DFT results

uncovered (100) face of copper, surface Cu atom (bonded to H and 8 Cu, and to Si of the adsorbate; 0.1 Å above the adsorbate-free surface's top heavy atom) beside reacted SiHCl3 (split into Cl2HSi (on Cu) and Cl (on Cu)), coverage 0.99 per nm² by RPBE ΔSCF on r2SCAN+rVV10 geometries (remark: its lab check passed, but had no case like this; other products may be lower) => Cu 2p3/2 BE (vs. E_F, one-point calibration to experiment) 933.05 eV, Cu 2p3/2 chemical shift referenced to the substrate's own Cu 2p3/2 line 0.23 eV